Formula  Space group  Functional  Result
cubic spinel Co$_2$MnO$_4$  -  DFT-r2SCAN  computed band gap 1.3 eV
tetragonal Ac$_2$MnO$_4$  I4/mmm  r2SCAN+rVV10  formation energy -3.1 eV per atom